a Sr₃Pt₄Cd₇(013) slab (Immm) was studied in r2SCAN, where its work function equals 2.81 eV. Within r2SCAN, the (11-1) surface of SrRhCd (P21/c) is found to have a work function of 3.25 eV.